DFT results

HSE06 (relaxed in HSE06) + transition-state theory with r²SCAN prefactors predicts that low-density a-InGaZnO4 (4.75 g/cm³) with interstitial H (structure 7, 168 atoms per cell) (remark: a learned potential made the glass; the activation energy is too high, to judge by measurements) has a log₁₀(D / cm² s⁻¹) in charge state +1 at 100 °C of -22.4, a log₁₀(D / cm² s⁻¹) in charge state +1 at 200 °C of -17.8, a log₁₀(D / cm² s⁻¹) in charge state +1 at 300 °C of -14.9 and a log₁₀(D / cm² s⁻¹) in charge state +1 at 400 °C of -12.8.